First-principles data

Formula, Case, Functional, ⁹¹Zr quadrupole coupling constant CQ [MHz], Asymmetry of the EFG tensor, Site spin magnetisation (Voronoi-cell integration) [electrons], Local s-channel spin population (PAW-sphere projection) [electrons], p-orbital spin population in the atom's PAW sphere [electrons], Integrated d spin density inside the atomic PAW sphere [electrons]
baddeleyite (ZrO2), "Y-F pair (Y_Zr–F_O), charge +1, spin 1/2, on the O site with 3 Zr at a mean 2.09 Å, about C1 symmetry, nucleus: Zr with 7 O at 2.07 to 2.19 Å, 2.16 Å from the atom with the most spin", HSE06, -21.3, 0.71, -0.018, -0.003, -0.001, -0.014